Computed values

Within ωB97M-V/SMD//B3LYP-D4, the intermediate in the aqueous cleavage of the Si-C bond of Si(OH)3-C≡CH (a cluster model of a low-k film, as made or after a plasma) by OH⁻ (3 further explicit waters, etchant at 1 mol/L, associative path; at this point: adduct) is found to have a WBI(Si–C_leaving) of 0.64, a central Si atomic charge (IAO) of 1.76 e and a partial charge on the leaving carbon from intrinsic atomic orbital analysis of -0.44 e.
Within ωB97M-V/SMD//B3LYP-D4, the transition state in the aqueous cleavage of the Si-C bond of Si(OH)2F-CH3 (a cluster model of a low-k organosilicate) by water (3 further explicit waters, in pure water, direct path with no adduct; at this point: Si-O forms, Si-C breaks and 3 H transfers) is found to have a WBI(Si–C_leaving) of 0.43, a central Si atomic charge (IAO) of 1.89 e, a partial charge on the leaving carbon from intrinsic atomic orbital analysis of -0.89 e and a bond order (Wiberg) of the nascent Si–O bond of 0.59.
Within ωB97M-V/SMD//B3LYP-D4, the intermediate in the aqueous cleavage of the Si-C bond of Si(OH)3-CH2Cl (a cluster model of a low-k film, as made or after a plasma) by F⁻ (3 further explicit waters, etchant at 1 mol/L, associative path; at this point: adduct) is found to have a WBI(Si–C_leaving) of 0.70, a central Si atomic charge (IAO) of 1.82 e, a partial charge on the leaving carbon from intrinsic atomic orbital analysis of -0.69 e and a Wiberg bond order of the new Si–F bond of 0.43.
the intermediate in the aqueous cleavage of the Si-C bond of Si(OSiH3)3-CH3 (a cluster model of a low-k organosilicate) by water (helped by NH3) (3 further explicit waters, etchant at 1 mol/L, associative path; at this point: adduct) was studied in ωB97M-V/SMD//B3LYP-D4, where its WBI(Si–C_leaving) equals 0.77, its central Si atomic charge (IAO) equals 1.76 e and its partial charge on the leaving carbon from intrinsic atomic orbital analysis equals -0.91 e.
Within ωB97M-V/SMD//B3LYP-D4, the first transition state in the aqueous cleavage of the Si-C bond of Si(OH)3-C(SiH3)3 (a cluster model of SiC or SiCO) by acid hydrolysis with H3O⁺ (3 further explicit waters, etchant at 1 mol/L, associative path; at this point: Si-O forms) is found to have a WBI(Si–C_leaving) of 0.73, a central Si atomic charge (IAO) of 1.80 e, a partial charge on the leaving carbon from intrinsic atomic orbital analysis of -1.44 e and a bond order (Wiberg) of the nascent Si–O bond of 0.20.
the second transition state in the aqueous oxidation of the Si-C bond of SiF3-CH3 (a cluster model of a low-k organosilicate) by H2O2 (3 further explicit waters, etchant at 1 mol/L, multistep oxidation; at this point: C-O forms, Si-C breaks and O-O breaks) was studied in ωB97M-V/SMD//B3LYP-D4 (remark: probably too high, as this functional overestimates saddles with a long O-O bond), where its WBI(Si–C_leaving) equals 0.52, its central Si atomic charge (IAO) equals 1.98 e and its partial charge on the leaving carbon from intrinsic atomic orbital analysis equals -0.80 e.
Within ωB97M-V/SMD//B3LYP-D4, the second transition state in the aqueous cleavage of the Si-C bond of Si(OH)3-CH2SiH3 (a cluster model of SiC or SiCO) by F⁻ (no further explicit waters, etchant at 1 mol/L, associative path; at this point: Si-C breaks and H transfer) is found to have a WBI(Si–C_leaving) of 0.12, a central Si atomic charge (IAO) of 1.96 e and a partial charge on the leaving carbon from intrinsic atomic orbital analysis of -1.24 e.
the first intermediate in the aqueous cleavage of the Si-C bond of SiF3-CH3 (a cluster model of a low-k organosilicate) by HF2⁻ (2 further explicit waters, etchant at 1 mol/L, associative path; at this point: adduct) was studied in ωB97M-V/SMD//B3LYP-D4, where its WBI(Si–C_leaving) equals 0.78, its central Si atomic charge (IAO) equals 1.96 e and its partial charge on the leaving carbon from intrinsic atomic orbital analysis equals -0.95 e.